Computed values

With PBEsol, we obtain for CrV8 (I4/mmm) a compression modulus of 205 GPa.